* K4HgP2 (space group R-3m), +1% biaxial strain in the (11-20) plane, other dimensions held: r2SCAN meta-GGA electron effective mass m* 0.31 m_e
* LiNaS4V2 (space group P-3m1), on the lattice of NaLiTa2S4: r²SCAN+D3(BJ) (remark: doubtful: the gap is so narrow that the bands may be inverted) electron effective mass m* 0.85 m_e
* C2Cl3N (space group Cmc21), at 3 GPa: DFT-LDA electron effective mass m* 0.86 m_e
* Ti3Pt2NiSi3 (space group P3m1): LAK electron effective mass m* 2.12 m_e
* vacancy-ordered double perovskite Br6Rb2Se, at 2 GPa: mTASK electron effective mass m* 0.43 m_e
* CS14 (space group R-3m), at 2 GPa: r²SCAN+rVV10 (remark: doubtful) electron effective mass m* 0.53 m_e
* InPS (space group C2/m): r²SCAN+D3(BJ) electron effective mass m* 0.26 m_e
* C9H5N (space group P-1), at 1 GPa: HSE06+D3(BJ) (remark: doubtful) electron effective mass m* 2.20 m_e
* CaK2Se2 (space group P-3m1), -0.8% biaxial strain in the (10-10) plane: r2SCAN meta-GGA electron effective mass m* 0.28 m_e
* GaN4ScY2 (space group Pmm2): DFT (PBEsol) electron effective mass m* 0.21 m_e
* Hf4Se10Zr, nanosheet, +1.5% biaxial strain in its plane: DFT (PBEsol) (remark: doubtful: the result may have an error that comes from the set-up or the analysis) electron effective mass m* 0.34 m_e
* AgCl (space group R3m): DFT (PBEsol) electron effective mass m* 0.26 m_e [experiment: AgCl (Fm-3m): electron mass = 0.431 m_e (polaron mass, low temperature, cyclotron resonance)]
* GeH3Cl (space group Cmc21), at 4 GPa: r²SCAN+D3(BJ)-ATM (remark: doubtful) electron effective mass m* 0.50 m_e
* NaO2Ta (space group P63/mmc): DFT (PBEsol) electron effective mass m* 2.86 m_e
* CdLi2S2Se2Si (space group Pm): BEEF-vdW electron effective mass m* 0.25 m_e
* F6GaSb (space group R-3): DFT (PBEsol) (remark: doubtful) electron effective mass m* 0.74 m_e
* AlGa3O6 (space group R3), +3% biaxial strain in the (0001) plane, other dimensions held: GLLB-SC electron effective mass m* 0.30 m_e
* anatase O2Ti (space group I41/amd), +2.25% shear strain between [001] and [100]: r2SCAN meta-GGA electron effective mass m* 0.63 m_e [experiment: unstrained O2Ti (anatase, I41/amd): electron mass = 1 m_e (approximate)]
* Mg2Te5Zn3 (space group Imm2): r2SCAN meta-GGA electron effective mass m* 0.15 m_e
* wurtzite AlP (space group P63mc), -2.25% biaxial strain in the (0001) plane: GLLB-SC (remark: doubtful) electron effective mass m* 0.39 m_e
* Rb2Se4Sn2Sr (space group C2/m): SG4 electron effective mass m* 0.32 m_e
* C5H9NO6S (space group P-1): rVV10 (remark: doubtful) electron effective mass m* 4.13 m_e
* B2GeHgO6 (space group R-3): r2SCAN meta-GGA electron effective mass m* 0.48 m_e
* BaNiO3 (space group P63mc), -1% biaxial strain in the (10-10) plane: DFT (PBEsol) (remark: doubtful) electron effective mass m* 1.26 m_e